Si (Fd-3m, No. 227), ordered alloy with Al on 1 of 16 Si sites, neutral Si15Al cell of symmetry F-43m, in tension along [111], other stresses relaxed
functional: DFT (r2SCAN)
spacing of the Si-Si neighbours stretched most by the load at 0% strain in tension: 2.375 angstrom
spacing of the Si-Si neighbours stretched most by the load at 1% strain in tension: 2.387 angstrom
spacing of the Si-Si neighbours stretched most by the load at 2.5% strain in tension: 2.408 angstrom
spacing of the Si-Si neighbours stretched most by the load at 5% strain in tension: 2.449 angstrom
spacing of the Si-Si neighbours stretched most by the load at 7.5% strain in tension: 2.498 angstrom
spacing of the Si-Si neighbours stretched most by the load at 10% strain in tension: 2.557 angstrom